a-Si3N4 slab terminated by NH2 (4.3 nm⁻²) and NH (4.3 nm⁻²), reaction N-H* + Cu(dmap)2 → N-Cu(dmap)* + Hdmap (Cu(dmap)2 = bis(1-dimethylamino-2-propoxo)copper), 10 Pa gas pressure, 2.33 nm² cell by transition-state theory on r²SCAN+rVV10 (remark: not checked against measurements; its edge-sharing tetrahedra may be unusually reactive; one patch of a glass that a learned potential made; the slab has a lower form) => Arrhenius activation energy of the gaseous product's desorption step, 250 °C 0.93 eV, log10 of the prefactor of desorption of the gaseous product in s⁻¹ at 250 °C 19.8, log10 of the desorption rate constant of the gaseous product in s⁻¹ at 250 °C 10.8
a-SiO2 slab with 4.1 surface OH per nm², reaction C6H6O3P* + H* → PhPO3H2 at a full inhibitor layer of phenylphosphonic acid (bound by PhPO3H2 + OH* → PC6H6O3* + H2O; 3.4 per nm²), 1.45 nm² surface unit cell by transition-state theory on rev-vdW-DF2//r²SCAN+rVV10 (remark: r2SCAN+rVV10 missed its lab check on layers' densities and losses; one patch of a glass that a learned potential made; the slab has a lower form) => Arrhenius activation energy of the gaseous product's desorption step, 250 °C 1.17 eV, log10 of the desorption rate constant of the gaseous product in s⁻¹ at 250 °C 8.0
amorphous HfO2 surface with 6.7 F atoms per nm², reaction Ru(dmbd)(CO)3 → Ru(dmbd)(CO)2* + CO (Ru(dmbd)(CO)3 = tricarbonyl(2,3-dimethylbutadiene)ruthenium), 10 Pa gas pressure, 1.19 nm² cell by transition-state theory on rev-vdW-DF2//r²SCAN+rVV10 (remark: not checked against measurements; one patch of a glass that a learned potential made; the slab has a lower form) => Arrhenius activation energy of the gaseous product's desorption step, 250 °C 0.37 eV, log10 of the desorption rate constant of the gaseous product in s⁻¹ at 250 °C 12.2
bare TiN(100) surface, reaction C12H28NSi* + H2 → SiMe2(nOct)(NMe2) + H* at a full inhibitor layer of (dimethylamino)dimethyl(octyl)silane (bound by SiMe2(nOct)(NMe2) → SiC12H28N* + ½ H2; 1.1 per nm²), 10 Pa gas pressure, 1.78 nm² cell by transition-state theory on optB88-vdW//r²SCAN+rVV10 (remark: r2SCAN+rVV10 missed its lab check on layers' densities and losses; the reference surface relaxed to a lower form) => Arrhenius activation energy of the gaseous product's desorption step, 250 °C 2.28 eV, log10 of the desorption rate constant of the gaseous product in s⁻¹ at 250 °C -1.2
wurtzite CoO(0001) with 5.7 bridging OH per nm² (a model of cobalt's native oxide), reaction Ru(PhEt)(Et-chd) → Ru(PhEt)* + Et-chd (Ru(PhEt)(Et-chd) = (1-ethyl-1,4-cyclohexadiene)(ethylbenzene)ruthenium), 1.40 nm² cell, gas at 10 Pa by transition-state theory on r²SCAN+rVV10 (remark: not checked against measurements) => Arrhenius activation energy of the gaseous product's desorption step, 250 °C 0.68 eV, log10 of the prefactor of desorption of the gaseous product in s⁻¹ at 250 °C 16.7, log10 of the desorption rate constant of the gaseous product in s⁻¹ at 250 °C 10.1
amorphous WO3 with 4.1 × 10¹⁴ OH/cm² (model of W native oxide), reaction O-H* + MoO2Cl2 → O-MoO2Cl* + HCl at a full inhibitor layer of butylphosphonic acid (bound by BuPO3H2 + OH* → PC4H10O3* + H2O; 1.4 per nm²), 10 Pa gas pressure, 1.46 nm² cell by transition-state theory on optB88-vdW//r²SCAN+rVV10 (remark: not checked against measurements; one patch of a glass that a learned potential made; with estimated vibrations) => Arrhenius activation energy of the gaseous product's desorption step, 400 °C 0.41 eV, log10 of the desorption rate constant of the gaseous product in s⁻¹ at 400 °C 12.7
a-Al2O3 slab with 7.2 surface OH per nm², reaction [C2H5S2]* + MoCl5 → Cl* + [C2H5S2]MoCl4 at a full inhibitor layer of 1,2-ethanedithiol (bound by ethanedithiol + OH* → C2H5S2* + H2O; 2.7 per nm²), 10 Pa gas pressure, 1.11 nm² cell by transition-state theory on optB88-vdW//r²SCAN+rVV10 (remark: not checked against measurements; one patch of a glass that a learned potential made; the separated products may be too high; the slab has a lower form; with estimated vibrations) => Arrhenius activation energy of the gaseous product's desorption step, 400 °C 1.32 eV, log10 of the desorption rate constant of the gaseous product in s⁻¹ at 400 °C 10.0
bare Cu(111) slab, reaction [C4H3S]* + Ru(tmm)(CO)3 → [C4H3S]Ru(tmm)(CO)2* + CO (Ru(tmm)(CO)3 = tricarbonyl(trimethylenemethane)ruthenium) at a full inhibitor layer of thiophene (bound by thiophene → C4H3S* + ½ H2; 4.7 per nm²), less one molecule per cell,, 10 Pa gas pressure, 1.48 nm² cell by transition-state theory on optB88-vdW//r²SCAN+rVV10 (remark: not checked against measurements; the separated products may be too high; with estimated vibrations) => Arrhenius activation energy of the gaseous product's desorption step, 250 °C 0.45 eV, log10 of the desorption rate constant of the gaseous product in s⁻¹ at 250 °C 10.2